1. AlGa2InO6 (space group R3), R3 ordering, 23% unlike pairs: PBEsol theoretical density 6.172 g/cc, avg. NN distance r_NN 1.933 Å, unit-cell parameter a 5.065 Å, lattice parameter c 27.41 Å
2. ScPb2NbO6 (space group Amm2), -2% biaxial strain in the (001) plane: LAK strain energy 10.22 meV/atom, mean in-plane stress σ_∥ (positive = tensile) -5.520 GPa